DFT results

Formula; Space group; Case; Functional; Remark; Result; experimental value
Cl1 Nd1 Te1; -; (001) slab, ~8 Å thick, outermost Te replaced by S; LDA; -; largest on-site spin moment 3.530 μ_B; -
Mn1 Se4 Sn4 Te1; I4/m; -; PBEsol; -; "largest on-site spin moment 4.190 μ_B; alloy formation enthalpy from the I4 parent compounds MnSn₄Te₅ and MnSn₄Se₅ 10.02 meV atom⁻¹"; -
Ge1 Hf2 O8 Ti1; P2; neutral missing hafnium atom (site 2 of 2), 36-atom supercell; PBEsol; doubtful; largest on-site spin moment 0.911 μ_B; -
La2 O9 Si1 Ti2; C2/m; vanadium-for-titanium substitution (site 1 of 2), 1/4 substitution; AM05; -; largest on-site spin moment 0.812 μ_B; -
KNaEuNbO5; P4/nmm; (100) surface, 5.6 Å film; HSE06; -; largest on-site spin moment 5.952 μ_B; -
In1 Ir1 Mg2 O6; R3; -; TASK; not the ground state; largest on-site spin moment 1.226 μ_B; -
gadolinium orthoniobate (GdNbO₄); C2/c; phosphorus-for-oxygen substitution (3-fold site), 1/16 substitution; r²SCAN; -; largest on-site spin moment 6.786 μ_B; -
NaLi2CrO4; I-42m; -; r2SCAN+rVV10; -; largest on-site spin moment 0.839 μ_B; -
Br3 In1 Zn1; P1; neutral zinc-on-indium antisite (site 2 of 2), 30-atom supercell; PBEsol; doubtful: differences from other cells or methods may come from unequal k-meshes, smearings or other settings; largest on-site spin moment 0.368 μ_B; -
Cl5 Co1 Cs3; I4/mcm; -; r²SCAN; -; largest on-site spin moment 2.541 μ_B; ordered moment = 3.2 μB (tetragonal, for Co, neutron diffraction)
Ag2 Br6 Ru1; -; 2D sheet; WC; -; largest on-site spin moment 1.015 μ_B; -
NiPtO3; R-3; -; HISS; not the ground state; largest on-site spin moment 1.754 μ_B; -
double perovskite Cs2NaSbCl6; Fm-3m; neutral Sb vacancy, 40-atom cell; PBEsol; -; largest on-site spin moment 0.181 μ_B; -
O7 Ti2 V2(010) surface; C2/m; slab thickness = 8.6 Å; HSE06; -; largest on-site spin moment 1.663 μ_B; -
cupric molybdate-III; -; -; TM; not the ground state; largest on-site spin moment 0.637 μ_B; -
Ba2Mn2As2O; C2/m; -; r2SCAN+rVV10; -; largest on-site spin moment 3.817 μ_B; -